BEEF-vdW gives a neutral B monovacancy (VB) in CuPd<sub>3</sub>SrB [P6/mmm] (36 atoms per supercell) an average DOS within approximately ±0.4 eV of the Fermi level of 0.285 states/eV per atom.
r²SCAN gives substitutional Co on the Mn site (CoMn) in FeMnTa<sub>2</sub> [P4/mmm] (1 in every 8 substituted) a lattice constant a of 3.056 angstrom, a lattice parameter c of 6.092 angstrom, a mean dopant–neighbour distance over the 8 closest atoms of 2.650 angstrom and a volume change per atom of 0.182 %.
rVV10 predicts that a neutral Ba monovacancy (VBa) in BaHAt [P4/nmm] (24-atom supercell, referenced to the pure elements) (remark: doubtful: it includes the strain energy of another functional's geometry) has an energy of formation of 6.57 eV.
r²SCAN-L predicts that AlAg [C2/m] has an average DOS within approximately ±0.2 eV of the Fermi level of 0.267 states/eV per atom.
LDA gives a neutral In antisite on the Sn site (InSn) in SnIn<sub>3</sub>Cu<sub>4</sub> [Pmm2] (32-atom supercell, referenced to the pure elements) (remark: doubtful: it includes the strain energy of another functional's geometry) an energy of formation of -0.07 eV.
GGA-PBEsol predicts that substitutional Pb on the Sb site (PbSb) in Heusler Ni<sub>2</sub>MgSb (1 in every 8 substituted) has an average DOS within approximately ±0.4 eV of the Fermi level of 0.463 states/eV per atom.
SevenNet-l3i5 (machine-learned potential) predicts that the (010) surface of Co<sub>2</sub>NbB<sub>2</sub> [Cmc2<sub>1</sub>] (4.7-Å-thick slab) has a surface energy per unit area of 2.82 J m⁻².
BEEF-vdW gives a Ru substitutional on Co in EuCo$_2$P$_2$ [I4/mmm] (1 in 10) an average DOS within approximately ±0.4 eV of the Fermi level of 1.305 states/eV per atom, a spin polarization near the Fermi level of 60.82 %, a net spin magnetisation per cell of 39.17 μB and a maximum local spin moment of 6.470 μB.